amorphous SiO₂ with a surface concentration of 1.4 free –OH sites/nm², etch step (*O)2SiF2 + Cl2(g) → (*O)SiClF2 + *OCl (Cl2 breaking the Si-O back bond; once the site has reacted with 1 HF), fourfold-coordinated Si, initially 1.58/1.58 Å from its F neighbors and 1.59/1.60 Å from its O neighbors, 1.59 Å bond dissociates, 1.45 nm² simulation cell
functional: HSE06-D3(BJ)//r2SCAN+rVV10 with a CCSD(T) cluster correction
remark: r2SCAN+rVV10 missed its lab check on barriers; a lower path may exist; one patch of a glass that a learned potential made; one site of one small amorphous model; the surface is metastable, as it has a lower form
activation energy from the adsorbed state: 3.63 eV
transition state energy E_TS referenced to the free reactants: 3.24 eV
reverse barrier height: 1.94 eV
overall activation barrier ΔE‡ (largest uphill difference between any state and a subsequent one): 3.63 eV

otherwise clean Si(001)-2×1 with in-plane strain ε∥ = −1.5%, reaction H* + H* → H2(g) (recombinative desorption) at neighbouring atoms of two dimers in one row (Si-H and Si-H), surface supercell of 2.29 nm²
functional: r2SCAN+rVV10
remark: this method missed its lab check on barriers; a state with two lone dangling bonds may have a lower, spin-polarized form
activation energy E_a: 2.13 eV
backward barrier from the adsorbed products: 0.31 eV